compound; case; theory; thermodynamic energy threshold E_thr at 0 K [eV]
gas-phase CH₃CHF⁺ production via e⁻ + CH₃CHFCH₃ → CH₃CHF⁺ + CH₃ + 2e⁻; parent molecule: 2-fluoropropane; CCSD(T)//ωB97X-D3(BJ); 11.78